Calculated properties

CCH2CH2C adsorbed on Ru(0001) was studied in rev-vdW-DF2, where its nearest-neighbour C_ads–Ru_surf distance equals 2.01 angstrom, its length of the longest C-C bond within the adsorbed species equals 1.57 angstrom and its C-H bond length of the adsorbed species equals 1.10 angstrom.